r2SCAN on r2SCAN+rVV10 geometries gives a Si atom (in Cl3Si; bonded to 3 Cl, and to N of the surface) of reacted SiCl4 (split into Cl3Si (on Ga and N) and Cl (on Ga)) on bare GaN(10-10) (coverage 1.01 per nm²) (remark: other products may be lower) a ground-state Bader charge of Si of 2.91 e, a net Bader charge of the core-ionized silicon atom, core-hole charge included of 2.42 e and a Bader electron gain ΔN of the adsorbate in response to core ionization (overestimates the transferred charge) of 0.46.
r2SCAN+rVV10 gives Li+Si co-substituted AlN in the zinc blende structure (cation site fractions: Li 12.5%, Si 25%) (fully relaxed Al30Si12Li6N48 supercell, one special quasi-random structure) (remark: the same calculation in HSE06 missed its lab check) a calculated E_gap (counting any defect levels) of 1.53 eV.
RPBE gives an isolated Cu adatom at the B-type step (triangular microfacet) on Mg(0001) (remark: the same calculation in r2SCAN+rVV10 missed its lab check on metal adatoms; the adatom is metastable, as it's lower once it enters or rearranges the surface) an adsorption energy at the step foot, relative to the free atom (negative = bound) of -2.765 eV.
HSE06 gives extra Na atom at an interstitial site near the SiO2/Si3N4 interface (z = 4.4 Å into a-Si3N4 (z = 0 at interface 2), nearest bonded atoms 4 N at q = +1 and 4 N at q = -1) (remark: one site in one model; a metastable level; this method missed its lab check; includes rebonding) a charge transition level above the a-Si3N4 VBM for 0 → -1, at the fixed geometry of the initial charge state of 4.18 eV, an E(q = -1, geometry of q = 0) − E(q = -1, relaxed geometry) of 2.56 eV and a ΔQ (0/-1) of 5.7 amu^½ Å.
HSE06 on r2SCAN geometries predicts that a Zn atom (bonded to 4 O; to 3 O without the defect; 3.77 Å from the defect) at an O vacancy holding one H (charge -1; as H on metal; the missing O was bonded to 2 Ga and 1 Zn; nearest metals Ga at 1.4 Å, Zn at 1.8 Å, Ga at 2.2 Å, Ga at 3.1 Å and Ga at 3.2 Å) in non-crystalline Ga-Zn oxide of metal composition Ga:Zn = 2:1 (remark: such values missed their lab check; a learned potential made the glass; metals trap two of the electrons) has a C_Q(⁶⁷Zn) of -29.3 MHz.
HISS gives the point defect B_i in low quartz (SiO2) (M_tot = 1 μ_B at q = 0, M_tot = 0 μ_B at q = -1, metastable state at q = -1) (remark: one charge is never the lowest (negative U); a lower electronic state was found; such values missed their lab check) an optical ionization energy (vertical) for electron detrapping from charge -1 of 4.83 eV and an E_em for hole capture at q = -1 (vertical, if radiative) of 4.14 eV.
r2SCAN on r2SCAN+rVV10 geometries gives a C atom (in C11H13Hf; bonded to 3 H and Hf) of reacted HfCp2Me2 (split into C11H13FHf (with F from the slab, with no bond to the surface) and CH3 (on Si)) on β-Si3N4(0001) carrying 6.0 F nm⁻² and 6.0 NH nm⁻² (adsorption density 0.67 nm⁻²) (remark: other products may be lower) a ground-state Bader charge of C of -0.41 e, a net Bader charge of the core-ionized carbon atom, core-hole charge included of -1.24 e and a Bader electron gain ΔN of the adsorbate in response to core ionization (overestimates the transferred charge) of 0.08.
r2SCAN+rVV10//rev-vdW-DF2 gives the reaction AlH(Cp)* → Al(Cp)* + H* on Al-terminated Ni2Al3(10-11) (remark: this method puts whole depositions too far uphill) an energy of reaction with all species adsorbed separately of 0.00 eV.
rev-vdW-DF2 predicts that the reaction Hf(CpH)(NH2)Cl* → Hf(CpH)Cl* + NH2* on Hf/N-terminated HfN(100) has a length of the breaking Hf-N bond in the transition state of 3.19 angstrom, a rigid-slab imaginary frequency at the first-order saddle point, given as a positive number of 205 cm^-1, a Q_ads^TS (Bader, net) of -0.92 e and a ΔE_ZPE‡ for the forward reaction of 0.00 eV.
r2SCAN molecular dynamics gives a recoiling Mo atom in MoS2 (2H polytype, 6-fold S-coordinated, 150-atom supercell at 0 K, r2SCAN+rVV10 lattice constants, recoil along [-0.32 1 -0.68 -0.47], 16° from the nearest bond direction, impact parameter 0.7 Å to the S atom 2.3 Å ahead, single trajectory at a 22.6 eV recoil) a final number of molybdenum vacancies (V_Mo) of 0.00, a final number of sulfur vacancies (V_S) of 1, a number of displaced atoms remaining (interstitial, off-site or antisite) of 1, a number of replacement atoms (excluding antisites) of 0.00 and a final distance of the primary recoil atom from its original lattice site of 0.1 angstrom.
transition-state theory on RPBE//r2SCAN+rVV10 gives the etch step NF3(g) → F (on 1 W) + NF2 (on 1 O) (NF3 breaking its N-F bond) on bare monoclinic WO3(001) (1.08 nm² cell) (remark: not checked against measurements) a log10 of the rate per vacant site in s⁻¹ for barrier crossing from the gas phase, 1 Torr and 25 °C of -19.0, a log10 of the rate per vacant site in s⁻¹ for barrier crossing from the gas phase, 1 Torr and 250 °C of -10.3 and a log10 of the rate per vacant site in s⁻¹ for barrier crossing from the gas phase, 1 Torr and 600 °C of -5.5.
optB88-vdW//rev-vdW-DF2 predicts that the reaction Co(tmeda)Cl* + AlH3Cl* → CoH(tmeda)Cl* + AlH2Cl* on Al/Co-terminated CoAl(110) (tmeda: tetramethylethylenediamine) (remark: this method puts whole depositions too far uphill; the program warned about an electronic state) has an energy of reaction with all species adsorbed separately of -0.73 eV.
r2SCAN predicts that one impact of a neutral 35 eV Ar atom on Si(100)-(2×1), with one F on each dimer atom (incident along the normal, aimed at a point 0.1 Å from the highest atom, which is F, on a line that passes 0.11 Å from F 1.5 Å above the top and 0.60 Å from Si at the top, slab at 0 K) (remark: not checked against measurements; a longer run might end differently; one trajectory, not a mean) has a permanent energy change of the relaxed substrate and any sputtered or scattered species at rest, referenced to the unbombarded substrate and free projectile of 3.28 eV.
r2SCAN-D4//ωB97X-D3(BJ) gives gaseous Ti(NMe2)3(OSiH3) (name: tris(dimethylamido)(siloxo)titanium) (remark: not checked against measurements) a vertical ionisation energy (VIE) of 7.32 eV, an adiabatic ionization energy (AIE) of 6.77 eV, an adiabatic electron affinity (EA_a) of 0.20 eV and an anion vertical detachment energy of 0.81 eV.
ωB97M-V//r2SCAN+rVV10 predicts that the ligand transfer F* + GaCl3 → Cl* + GaFCl2, which hands Cl to a top La atom (originally bonded to 9 F) on (0001) surface of LaF3 (in-plane supercell area: 1.33 nm2) (remark: r2SCAN+rVV10 missed its lab check on barriers; a higher saddle may lie on the way; a lower path may exist; a more strongly bound state lies off this path) has an overall activation energy with desorption included, taken as the largest climb from any state to a later one of 1.90 eV.
ωB97M-V/SMD//B3LYP-D4 gives the intermediate in the aqueous oxidation of the Si-Ge bond of Si(GeH3)3-GeH3 (a cluster model of SiGe) by H2O2 with F⁻ (3 further explicit waters, etchant at 1 mol/L, its parts already together, multistep oxidation; at this point: adduct) a Si–Ge(leaving group) Wiberg bond index of 0.70, an IAO net charge q(Si) of the central atom of 0.33 e, an IAO charge on the leaving Ge of -0.02 e and a Wiberg index of the Si–O bond just formed of 0.35.
optB86b-vdW on r2SCAN geometries predicts that dissolved Co in TiSi2 [Cmcm] (Δμ_i ≤ 0 and vacancy E_f ≥ 0 as the only bounds on the rich limits, no limits from other compounds) (remark: not checked against measurements) has an activation energy for interstitial diffusion at equilibrium under Ti-rich conditions, referenced to the most stable site of 4.15 eV and an activation energy for interstitial diffusion at equilibrium under Si-rich conditions, referenced to the most stable site of 3.47 eV.
PBEsol gives C diffusion along the coincidence interface of Mo(110) with N-terminated wurtzite AlN(000-1) (6:5 coincidence cell, rotation angle 19.5°, AlN strained by 1.4% and -0.6%) (remark: the same calculation in r2SCAN missed its lab check; an idealized interface) an energy difference between substitutional C and the most stable state of C there of 0.00 eV.
r2SCAN predicts that a Zn atom (bonded to 5 O; to 4 O without the defect; 2.31 Å from the defect) at an O vacancy (charge +2; the missing O was bonded to 1 In and 3 Zn; nearest metals Zn at 1.9 Å, Zn at 2.3 Å, In at 2.3 Å, Zn at 2.6 Å and Zn at 2.9 Å) in non-crystalline In-Zn oxide of metal composition In:Zn = 1:2 (remark: such values missed their lab check; a learned potential made the glass) has a C_Q(⁶⁷Zn) of -25.5 MHz and an EFG asymmetry parameter η of 0.73.
r2SCAN+rVV10 gives one Ne atom in amorphous Zr2Al2O7 (at one cell's bottleneck, in a ring of 2 Al, 3 Zr and 5 O atoms, centred 1.5 Å from the nearest atom of the undisturbed glass, closest contact Ne to O 2.22 Å, at the transition state) (remark: a learned potential made the glass; bonds of the glass change) a rigid-host harmonic ω_max of the guest of 420 cm^-1 and a 2nd highest harmonic frequency of the guest (host atoms fixed) of 270 cm^-1.
r2SCAN gives an In atom (with a share of the trapped electrons; neighbours O at 2.11, 2.18 and 2.20 Å; nearest metal In at 2.77 Å; 2.84 Å from the defect) at interstitial H (charge -1; as a hydroxyl; nearest metals Ga at 2.5 Å, Ga at 2.5 Å, In at 2.6 Å, In at 2.7 Å and In at 2.8 Å) in amorphous phase of In-Ga-Zn-O with 4:1:1 cation stoichiometry (remark: a learned potential made the glass; the structure isn't a minimum in HSE06; metals trap two of the electrons, and in HSE06 such forms are almost never as stable as charge +1) a defect-induced increase in the s-electron population of the atom's sphere of 0.19.
TASK predicts that Nb3B4 [Immm] (remark: not checked against measurements) has a G/A (ballistic) across (111) of 0.725 ×10¹⁵ S/m² and an orientation-averaged ballistic conductance per unit area of 0.710 ×10¹⁵ S/m².
BEEF-vdW on rev-vdW-DF2 geometries predicts that an ordered monolayer of the carboxylic acid C8H8O2 (R-COOH → RCOO* + H*, R = benzyl, H* on a surface anion) on clean anatase TiO2(101) surface (5.17 molecules/nm², 2 per cell) (remark: not checked against measurements) has a monolayer formation energy per molecule from the uncoated substrate and the vapor (negative values favorable) of -0.80 eV.
r2SCAN on HSE06 geometries predicts that Zn on Y's site in cubic Y2O3 [Ia-3] (charge +1, spin 1, on the Y site with 6 O at a mean 2.28 Å, about C2 symmetry, nucleus: O with 1 Zn at 2.00 Å and 3 Y at 2.29 to 2.33 Å, 3.02 Å from the atom with the most spin, mean of 2 alike) (remark: a lower, rearranged state exists; in a test radical the isotropic part was over 25% off the all-electron value) has a ¹⁷O Fermi contact term of -2.16 MHz and a uniaxial hyperfine constant b of the oxygen-17 nucleus (A∥ = a + 2b) of -2.72 MHz.
r2SCAN predicts that a Zn atom (bonded to 4 O; 3.54 Å from the defect) at interstitial H (charge +1; as a hydroxyl; nearest metals Zn at 2.5 Å, In at 2.6 Å, In at 2.7 Å, In at 2.9 Å and In at 3.1 Å) in non-crystalline In-Zn oxide of metal composition In:Zn = 5:1 (remark: not checked against measurements; a learned potential made the glass; without the cell's charged background, about 0.2 eV higher per unit of positive charge; with the core hole its sign may differ) has an initial-state contribution to the Zn 1s binding energy shift from the average over Zn atoms in the defect-free film of -0.39 eV and a change in the atom's initial-state Zn 1s binding energy on introducing the defect of 0.04 eV.
DD-PBE0 on HSE06 geometries predicts that the Si_Zr-Nb_Zr complex in monoclinic ZrO2 (charge 0, spin 1/2, about C1 symmetry, nucleus: O with 1 Nb at 2.00 Å and 2 Zr at 2.11 to 2.19 Å, 2.0 Å from the atom with the most spin) has a ¹⁷O Fermi contact term of 3.39 MHz, a uniaxial hyperfine constant b of the oxygen-17 nucleus (A∥ = a + 2b) of -4.47 MHz, a quadrupolar coupling constant χ of oxygen-17 of -1.59 MHz and a net unpaired spin inside the atomic Voronoi polyhedron of 0.034 electrons.
rev-vdW-DF2 gives CCHC(O)O adsorbed on the Pt(111) surface a minimum adsorbate–surface C–Pt distance of 1.97 angstrom, a minimum adsorbate–surface O–Pt distance of 2.04 angstrom, a r_max(C–C), adsorbate-internal bonds of 1.52 angstrom, an intramolecular C–H bond length of the adsorbed species of 1.09 angstrom and a longest intra-adsorbate C-O bond length of 1.32 angstrom.
optB88-vdW//rev-vdW-DF2 predicts that the reaction Sc(Me-amd)3(g) + 1/3 Si3H8(g) → ScSi(s) + 3 C2H4(g) + 6 HCN(g) + 35/6 H2(g) (Me-amd: N,N'-dimethylacetamidinate) (remark: this method missed its lab check, putting depositions too far uphill) has an E_elec(products) − E_elec(reactants) of 14.16 eV, a reaction free energy at 200 °C with each gas at 1 bar of 3.40 eV, a reaction free energy at 300 °C with each gas at 1 bar of 1.52 eV and a reaction free energy at 400 °C with each gas at 1 bar of -0.37 eV.
LAK on r2SCAN geometries gives an In atom (bonded to 4 O at 2.07 to 2.11 Å) in amorphous phase of In-Ga-Zn-O with 3:2:1 cation stoichiometry (pristine structure from quench run 5) (remark: such values missed their lab check, which had only other elements; a learned potential made the glass) an indium-115 quadrupolar coupling C_Q of -270 MHz.
r2SCAN with HSE06 band edges gives the point defect Pd_Ta in orthorhombic Ta3N5 (4c Wyckoff site, 6 N neighbors, mean distance 2.08 Å) (remark: less sure for a partly filled d or f shell) a (+3/-1) defect level above the top of the valence band of 1.19 eV and a (+3/-1) defect level below the bottom of the conduction band of 1.08 eV.
BEEF-vdW on rescaled rev-vdW-DF2 geometries gives Sn_Si in the outermost plane of the mixed Mo/Si-terminated tetragonal MoSi2(110) surface (structural relaxation displaces tin from the site) (remark: the same calculation in rev-vdW-DF2 missed its lab check on pure metals) a substitution energy E_sub (Sn from solid α-Sn, Si to solid Si) of 0.14 eV and an E_seg (vs. equivalent site 4.5 Å deep, negative when this site is preferred) of -2.06 eV.
r2SCAN+rVV10 gives tantalum and nitrogen co-doped monoclinic Hf0.5Zr0.5O2 (P21/c) with cation-site and anion-site dopant fractions of 12.5% and 6.25% respectively (fully relaxed Hf14Zr14Ta4O60N4 supercell, one special quasi-random structure) an ε_r^S (static, mean) of 19.8, a smallest principal component of the clamped static dielectric tensor of 16.2, an intermediate principal clamped static permittivity ε^S of 21.3 and a highest principal static relative permittivity at constant strain of 21.9.